First-principles data

Task: estimate the optB88-vdW//rev-vdW-DF2 result for CH2CCHCCH* on Mo(321) (remark: the same calculation in rev-vdW-DF2 missed its lab check).
Answer: adsorption energy (negative if bound) -5.68 eV and formation energy (against CH4(g) and H2(g)) 3.55 eV

Task: estimate the r2SCAN+rVV10 result for AlMe3 adsorbed on amorphous InGaZnO4 with 6.9 OH per nm² (coverage 0.86 per nm², intact) (remark: not checked against measurements; one small patch, and a learned potential made the glass; counts from the monomer, though the vapour can be largely dimers; the surface is metastable, as it has a lower form; at best metastable, as a reacted form is lower in r2SCAN+rVV10).
Answer: adsorption energy (negative if bound) -1.85 eV

Q: What does HSE06-D3//r2SCAN+rVV10 give for H2O adsorbed on hydroxylated wurtzite ZnO(0001), with 5.6 bridging OH per nm² (coverage 0.92 per nm², intact) (remark: not checked against measurements; the slab has an unscreened polarization field; a bond of the surface opens)?
A: The adsorption energy (negative if bound) is -1.19 eV.

Q: What does rev-vdW-DF2 give for CH3F adsorbed on Si-terminated NiSi2(111) (remark: this method missed its lab check)?
A: The adsorption energy (negative if bound) is -0.17 eV and the formation energy (against CH4(g), HF(g) and H2(g)) is 0.94 eV.